Calculated properties

β-Ga2O3 in No. 12, O vacancy neighboring a substitutional Li impurity at the Ga site (V_O–Li_Ga), charge +1, spin 1/2, on the Ga site with 4 O at a mean 1.84 Å and the O site with 3 Ga at a mean 1.91 Å, about C1 symmetry, nucleus: O with 1 Li at 1.87 Å and 2 Ga at 1.89 to 2.03 Å, with the most spin / DD-PBE0 on HSE06 geometries / ¹⁷O isotropic hyperfine coupling constant: -57.6 MHz / A_dip(¹⁷O) (A∥ = A_iso + 2A_dip): -128 MHz / ¹⁷O quadrupolar coupling constant C_Q: -12.7 MHz / integrated spin magnetization in the atom's Voronoi volume: 0.835 electrons
α-Al2O3 in No. 167, substitutional Zn impurity at the Al site neighboring a substitutional Ca impurity at the Al site (Zn_Al–Ca_Al), charge -1, spin 1/2, about C1 symmetry, nucleus: O with 2 Al at 1.84 to 1.90 Å, 1 Zn at 2.04 Å and 1 Ca at 2.12 Å, 2.2 Å from the atom with the most spin / HSE06 / ¹⁷O isotropic hyperfine coupling constant: -70.4 MHz / A_dip(¹⁷O) (A∥ = A_iso + 2A_dip): -70.3 MHz / ¹⁷O quadrupolar coupling constant C_Q: -7.05 MHz / asymmetry parameter of the electric-field-gradient (EFG) tensor: 0.59 / integrated spin magnetization in the atom's Voronoi volume: 0.427 electrons / s-orbital spin population in the atom's PAW sphere: 0.012 electrons
monoclinic O2Zr, substitutional Si impurity at the Zr site neighboring a substitutional F impurity at the O site (Si_Zr–F_O), charge 0, spin 1/2, on the O site with 4 Zr at a mean 2.21 Å, about C1 symmetry, nucleus: O with 1 Si at 1.66 Å and 2 Zr at 2.13 to 2.22 Å, 1.66 Å from the atom with the most spin / PBEsol on HSE06 geometries (remark: this charge is never the stable one) / ¹⁷O isotropic hyperfine coupling constant: -59.4 MHz / A_dip(¹⁷O) (A∥ = A_iso + 2A_dip): -8.02 MHz / ¹⁷O quadrupolar coupling constant C_Q: -3.03 MHz / integrated spin magnetization in the atom's Voronoi volume: 0.052 electrons
ZrSiO4 in I41/amd, P on Si's site, charge 0, spin 1/2, about Cs symmetry, nucleus: O with 1 Si at 1.61 Å and 2 Zr at 2.19 Å, 2.19 Å from the atom with the most spin / HSE06 (remark: this charge is never the stable one) / ¹⁷O isotropic hyperfine coupling constant: 6.58 MHz / A_dip(¹⁷O) (A∥ = A_iso + 2A_dip): -1.79 MHz / integrated spin magnetization in the atom's Voronoi volume: 0.040 electrons / s-orbital spin population in the atom's PAW sphere: -0.001 electrons / p-projected spin magnetization within the atom's PAW sphere: 0.001 electrons